## CuPt [#221]
PET-OMat-S (machine-learned potential) results
E_form: -0.10 eV atom⁻¹

## Bi6In3CaSr2 [#12]
r2SCAN meta-GGA results
E_form: -0.47 eV atom⁻¹

## PdLiKCl6 [#149], -0.8% biaxial strain in the (11-20) plane
r2SCAN meta-GGA results
computed electronic band gap: 1.74 eV

## AgRhMg4 [#123]
WC results
V/N: 17.9 Å³/atom